1. PtNi₄ (space group C2/m), (100)-oriented surface, 10.8 Å film: GGA-PBEsol specific surface energy 2.31 J/m²
2. 1H-CaAlSi (space group P-6m2), (11-20)-oriented surface, 4.2 Å film: r²SCAN (remark: doubtful: it includes the strain energy of another functional's geometry) specific surface energy 1.11 J/m²
3. Ag₂BrI (space group R3m), (11-20)-oriented surface, 4.5 Å film: GGA-PBE (remark: doubtful: it includes the strain energy of another functional's geometry) specific surface energy 0.05 J/m²
4. HfPd2 (space group I4/mmm), (110) surface, 7.3 Å film: PET-OMat-S (machine-learned potential) specific surface energy 1.44 J/m²